## Hf4NbC5 (I4/m), W substituting for Nb, 1 in 4
DFT-PBEsol results
DOS within ~0.4 eV of E$_F$: 0.236 states/eV per atom

## Au$_2$Rh$_6$Ti (Immm)
DFT-PBEsol results
formation energy per atom: -0.20 eV per atom